MgO (Fm-3m)
functional: r2SCAN
CBM effective mass: 0.36 m_e